| compound | space group | functional | result |
|---|---|---|---|
| La$_2$TeS$_2$ | P$\bar{3}$m1, trigonal | r²SCAN+rVV10 | La 5d orbital occupancy per atom 1.8; La 4f orbital occupancy per atom 0.2; lanthanum 4f band centre (filled states only, valence band top at zero) -1.36 eV; Te 5s orbital occupancy per atom 1.7; tellurium 5s band centre (filled states only, valence band top at zero) -9.78 eV; Te 5p orbital occupancy per atom 4.7 |
| K$_4$Ce$_3$BiSe$_8$ (potassium cerium bismuth selenide) | R$\bar{3}$m, rhombohedral | r²SCAN+rVV10 | K 3p orbital occupancy per atom 6.0; potassium 3p band centre (filled states only, valence band top at zero) -14.40 eV; Ce 5d orbital occupancy per atom 1.7; Ce 4f orbital occupancy per atom 1.2; cerium 4f band centre (filled states only, valence band top at zero) -0.25 eV; Bi 6s orbital occupancy per atom 2.0 |
| ordered ScHf$_{0.75}$Zr$_{0.25}$ | C2/m, monoclinic | r²SCAN | Sc 3d orbital occupancy per atom 1.8; centre of gravity of the occupied Sc 3d states with respect to the Fermi energy -1.00 eV; Hf 5d orbital occupancy per atom 3.1; centre of gravity of the occupied Hf 5d states with respect to the Fermi energy -1.22 eV; Zr 4d orbital occupancy per atom 3.2; centre of gravity of the occupied Zr 4d states with respect to the Fermi energy -1.18 eV |
| Tl$_2$AlPu$_3$O$_{12}$ (thallium aluminum plutonium oxide) | C2/m, monoclinic | r²SCAN+U | Pu 6d orbital occupancy per atom 1.6; plutonium 6d band centre (filled states only, valence band top at zero) -3.63 eV; Pu 5f orbital occupancy per atom 4.8; plutonium 5f band centre (filled states only, valence band top at zero) -1.68 eV; O 2p orbital occupancy per atom 4.5; oxygen 2p band centre (filled states only, valence band top at zero) -2.50 eV |
| NaBiIn$_2$Cl$_6$ (sodium bismuth indium chloride) | P2$_1$/c, monoclinic | r²SCAN+rVV10 | Cl 3p orbital occupancy per atom 5.5; chlorine 3p band centre (filled states only, valence band top at zero) -2.64 eV |
| SrCaPt2Zn2 | P-3m1 | r²SCAN | Pt 5d orbital occupancy per atom 9.5; centre of gravity of the occupied Pt 5d states with respect to the Fermi energy -3.01 eV; Zn 3d orbital occupancy per atom 10; centre of gravity of the occupied Zn 3d states with respect to the Fermi energy -7.44 eV |
| Li$_4$InF$_7$ (lithium indium fluoride) | F$\bar{4}$3m, cubic | r²SCAN | In 5s orbital occupancy per atom 0.4; indium 5s band centre (filled states only, valence band top at zero) -3.52 eV; In 5p orbital occupancy per atom 0.5; indium 5p band centre (filled states only, valence band top at zero) -2.02 eV; F 2p orbital occupancy per atom 5.8; fluorine 2p band centre (filled states only, valence band top at zero) -0.91 eV |
| Cs3RbAg2Sb2 | Pm | r²SCAN+rVV10 | Cs 5p orbital occupancy per atom 6.0; cesium 5p band centre (filled states only, valence band top at zero) -9.57 eV; Rb 4p orbital occupancy per atom 6.0; rubidium 4p band centre (filled states only, valence band top at zero) -12.18 eV; Ag 4d orbital occupancy per atom 9.9; silver 4d band centre (filled states only, valence band top at zero) -3.92 eV |
| HfWO$_4$ (hafnium tungsten oxide) | Cmmm, orthorhombic | r²SCAN+U | Hf 5d orbital occupancy per atom 1.6; hafnium 5d band centre (filled states only, valence band top at zero) -5.59 eV; W 5d orbital occupancy per atom 3.5; tungsten 5d band centre (filled states only, valence band top at zero) -4.09 eV; O 2p orbital occupancy per atom 5.0; oxygen 2p band centre (filled states only, valence band top at zero) -4.68 eV |
| La$_2$Ni$_3$ZnSi$_4$ (lanthanum nickel zinc silicide) | P$\bar{4}$m2, tetragonal | r²SCAN | La 5d orbital occupancy per atom 2.5; centre of gravity of the occupied La 5d states with respect to the Fermi energy -2.87 eV; La 4f orbital occupancy per atom 0.2; centre of gravity of the occupied La 4f states with respect to the Fermi energy -1.93 eV; Ni 3d orbital occupancy per atom 8.9; centre of gravity of the occupied Ni 3d states with respect to the Fermi energy -2.13 eV |
| Sr$_2$Zn$_2$GeSi | P$\bar{6}$m2, hexagonal | r²SCAN | Si 3p orbital occupancy per atom 4.2; centre of gravity of the occupied Si 3p states with respect to the Fermi energy -2.12 eV |
| ZnCrSF5 | P1 | r²SCAN+U | Zn 3d orbital occupancy per atom 9.9; zinc 3d band centre (filled states only, valence band top at zero) -5.22 eV; Cr 3d orbital occupancy per atom 3.8; chromium 3d band centre (filled states only, valence band top at zero) -2.74 eV; S 3p orbital occupancy per atom 3.9; sulfur 3p band centre (filled states only, valence band top at zero) -3.07 eV |
| K3Y3USe8 | R-3m | r²SCAN+rVV10 | K 3p orbital occupancy per atom 6.0; potassium 3p band centre (filled states only, valence band top at zero) -13.86 eV; Y 4d orbital occupancy per atom 1.7; U 6d orbital occupancy per atom 2.4; U 5f orbital occupancy per atom 2.9; uranium 5f band centre (filled states only, valence band top at zero) -0.58 eV |
| osmium oxide tetrafluoride (OsOF$_4$) | P2$_1$/c, monoclinic | r²SCAN+rVV10 | Os 5d orbital occupancy per atom 4.9; osmium 5d band centre (filled states only, valence band top at zero) -5.39 eV; O 2p orbital occupancy per atom 4.2; oxygen 2p band centre (filled states only, valence band top at zero) -5.03 eV; F 2p orbital occupancy per atom 5.5; fluorine 2p band centre (filled states only, valence band top at zero) -4.65 eV |
| CaBiO$_2$At | I4mm, tetragonal | r²SCAN | Bi 6s orbital occupancy per atom 1.7; bismuth 6s band centre (filled states only, valence band top at zero) -9.04 eV; Bi 6p orbital occupancy per atom 1.5; bismuth 6p band centre (filled states only, valence band top at zero) -3.86 eV; O 2p orbital occupancy per atom 5.1; oxygen 2p band centre (filled states only, valence band top at zero) -2.75 eV |
| Mn$_2$Ni$_9$As (manganese nickel arsenide) | P4/mmm, tetragonal | r²SCAN | As 4p orbital occupancy per atom 3.8; centre of gravity of the occupied As 4p states with respect to the Fermi energy -5.66 eV |